Simulation summary

r2SCAN run on YCoGa₅ [#123] finished: DOS near E_F (about ±0.4 eV) = 0.319 states/eV per atom
r2SCAN run on Si (elemental silicon) [#12] finished: unit-cell parameter a = 13.83 angstrom, length of lattice vector b = 3.846 angstrom, lattice parameter c = 6.332 angstrom, mass per unit volume = 2.231 g/cm³, mean nearest-neighbour (NN) spacing = 2.338 angstrom, β (conventional cell) = 96.79 °; vs observed: Si (Fd-3m): density 2.3 g/cm³ (bulk)
r2SCAN run on stishovite (silicon(IV) oxide) [#136], (001) surface, 12.1 Å thick film finished: E_vac − E_VBM = 6.9 eV; vs observed: SiO2 (amorphous): ionisation energy 9.4 eV
PBEsol run on rutile titanium(IV) oxide, neutral vacancy on the Ti sublattice, supercell size: 24 atoms (remark: doubtful) finished: highest spin moment of any atom = 0.767 μB
PBE run on Li₆ZnCl₈ [#225], neutral interstitial F atom, supercell size: 30 atoms finished: max. displacement of host atoms = 1.169 angstrom
PBEsol run on ZrMoN₂ [#187], (112̄0) surface, 7.5 Å thick film finished: mean nearest-neighbour (NN) spacing = 2.095 angstrom, distance between the top and bottom atomic planes of the slab = 6.088 angstrom, shortest nearest-neighbor distance = 2.012 angstrom
rev-vdW-DF2 run on Hf₄ZrSe₁₀ [#12], two-dimensional crystal, 1L (remark: doubtful) finished: conduction-band effective mass = 0.35 m_0
r2SCAN run on B2 rhodium aluminide [#221], (110) surface, 4.2 Å thick film finished: E_surf = 2.2 J/m²